Simulation summary

clean Ru(0001), tetrakis(dimethylamido)hafnium adsorbed on a full inhibitor layer of methanethiol (bound by MeSH → CH3S* + ½ H2; 6.3 per nm²), simulation cell cross-section 1.57 nm²
functional: optB88-vdW//r2SCAN+rVV10
remark: not checked against measurements
E_ads of the molecule (negative = bound): -0.86 eV

methylated amorphous SiO2 (a model of SiOCH), with 2.8 Si-CH3 and 1.4 OH per nm², carrying the product of Mo(CO)6 → Mo(CO)5* + CO, H2 adsorbed, 1.45 nm² cell
functional: optB88-vdW//r2SCAN+rVV10
remark: not checked against measurements; one patch of a glass that a learned potential made; the slab may have a lower form
E_ads of the molecule (negative = bound): -0.11 eV